Computed values

Compound & Space group & Functional & Result & observed \\
\hline
chalcopyrite CdSnAs2 & I-42d & r2SCAN+rVV10 & magnetic moment 0.00 μB/atom & - \\
rock-salt hafnium carbide & - & r2SCAN & ΔH_f -1.09 eV per atom & formation enthalpy = -219 kJ/mol (NaCl type) \\